Calculated properties

## monoclinic zirconia (#14), Fe interstitial defect, charge +3, 3 unpaired electrons
GGA-PBEsol results
radial distance R of the 2 nearest O atoms from Fe: 1.80 Å
harmonic iron–oxygen stretch constant for the 2 closest oxygen atoms: 13.2 eV/Å²
3rd to 4th shortest Fe–O interatomic distance: 1.86 Å
Fe–O bond-stretching force constant k (3rd–4th closest O atoms): 11.1 eV/Å²
radial distance R of the 2 nearest Zr atoms from Fe: 2.57 Å
harmonic iron–zirconium stretch constant for the 2 closest zirconium atoms: 7.9 eV/Å²

## rhombohedral indium gallium zinc oxide (#160), Fe substituting for In, ordered model, charge +1, 4 unpaired electrons
r²SCAN results
Fe–O distance (6th nearest O atom): 2.18 Å
spring constant along the line from iron to the 6th closest oxygen atom: -0.4 eV/Å²